Computed values

| crystal | symmetry | theory | result |
|---|---|---|---|
| W2RhPt6 | C2/m | r2SCAN | electrons per atom (filled shells, W 5d) 4.8; band centre from the Fermi level (filled shells, W 5d) -3.38 eV; electrons per atom (filled shells, Rh 4d) 8.2; band centre from the Fermi level (filled shells, Rh 4d) -2.82 eV; electrons per atom (filled shells, Pt 5d) 8.9; band centre from the Fermi level (filled shells, Pt 5d) -3.87 eV |
| CrCl2F4 | C2/m | r2SCAN+rVV10 | electrons per atom (filled shells, Cr 3d) 3.8; band centre from the Fermi level (filled shells, Cr 3d) -3.14 eV; electrons per atom (filled shells, Cl 3p) 4.6; band centre from the Fermi level (filled shells, Cl 3p) -3.34 eV; electrons per atom (filled shells, F 2p) 5.5; band centre from the Fermi level (filled shells, F 2p) -4.11 eV |
| Rb2KMnH6 | Fm-3m | r2SCAN | energy above hull 10 meV/atom; cohesive energy 2.18 eV/atom; density 2.88 g/cm³ |
| LiScCoSb | F-43m | r2SCAN | energy above hull 145 meV/atom; cohesive energy 3.76 eV/atom; density 6.44 g/cm³; formation energy with spin-orbit coupling -0.543 eV/atom |
| RhIrGaAl | P4mm | r2SCAN | electrons per atom (filled shells, Rh 4d) 8.5; band centre from the Fermi level (filled shells, Rh 4d) -3.53 eV; electrons per atom (filled shells, Ir 5d) 8.1; band centre from the Fermi level (filled shells, Ir 5d) -3.92 eV; electrons per atom (filled shells, Ga 4s) 1.0; band centre from the Fermi level (filled shells, Ga 4s) -8.81 eV |
| MnTi3Sn2(PO4)6 | R3 | r2SCAN+U | energy above hull 5 meV/atom; density 3.53 g/cm³; formation energy with spin-orbit coupling -2.610 eV/atom |
| YbC6 | P6_3/mmc | r2SCAN | interband ε2 (3 eV) 2.2; interband ε2 (5 eV) 2.4 |
| MnNiCu2 | I4/mmm | r2SCAN | width of hyperbolic range 0.00 eV; mean interband ε2 from 800 to 2500 nm 18 |
| LiURuO6 | P-31c | r2SCAN | energy above hull 29 meV/atom; cohesive energy 5.61 eV/atom; density 7.17 g/cm³; formation energy with spin-orbit coupling -2.266 eV/atom |
| GdSbBr6 | C2 | r2SCAN+rVV10 | other spins edge below the valence band top 0.01 eV; other spins edge above the conduction band bottom 0.54 eV |
| Pt2Ge3 | Pnma | r2SCAN | mean Bader basin volume (Pt) 20.4 Å³; mean Bader basin volume (Ge) 15.7 Å³ |
| Cs3RuOF5 | I4mm | HSE06 | calculated band gap 3.28 eV |
| Cs2Bi8Se13 | P2_1/m | r2SCAN+rVV10 | mean Bader charge (Cs) 0.80 e; mean Bader charge (Bi) 1.11 e; mean Bader charge (Se) -0.81 e |
| CsRb2YCl6 | P2_1/c | r2SCAN+rVV10 | distance to the next valence band 0.00 eV |
| La2Au3Sn | Pmm2 | r2SCAN | elastic constant (C44) 32.6 GPa; elastic constant (C55) 23.1 GPa; elastic constant (C66) 24.7 GPa |
| Ru2Ir3 | P2_1/m | r2SCAN | absorption of a small sphere in water (400 to 700 nm) 6.4 μm²/μm³; absorption of a small sphere in water (700 to 1350 nm) 3.1 μm²/μm³ |